DFT results

Q: What does transition-state theory on r2SCAN+rVV10 give for the reaction O-H* + Mn(MeCp)(CO)3 → O-Mn(CO)3* + MeCpH (first ligand exchange) on α-cristobalite SiO2(101) surface with a single-silanol density of 4.9 nm⁻² (cell cross-section 1.63 nm² parallel to the surface) (remark: this method missed its lab check on barriers; a higher saddle may lie on the way; the products lie above the transition state)?
A: The log10(k/s⁻¹) from the adsorbed state at 100 °C is -14.1, the log10(k/s⁻¹) from the adsorbed state at 200 °C is -8.3, the log10(k/s⁻¹) from the adsorbed state at 300 °C is -4.5 and the log10(k/s⁻¹) from the adsorbed state at 400 °C is -1.8.